| Crystal | Space group | Method | Elastic Debye temperature [K] |
|---|---|---|---|
| Ga4SeSTe4 | P1 | MACE-MPA-0 (machine-learned potential) | 186.8 |
| Cu<sub>2</sub>RhW | P4/mmm | PBEsol | 280.9 |
| Na2In2OSe3 | C2 | PBEsol | 155.6 |
| As<sub>2</sub>BeCs<sub>4</sub> | R-3m | HSE06 | 119.8 |
| Al<sub>3</sub>GaP<sub>6</sub>Sc<sub>2</sub> | P31m | PBEsol | 339.6 |
| AlC<sub>4</sub>Hf<sub>2</sub>Zr | Pmmm | PBEsol | 550.5 |
| Mg<sub>2</sub>NY | R-3m | PBEsol | 347.8 |
| GaAl2N3 | C222 | PET-OMAD-S (machine-learned potential) | 758.7 |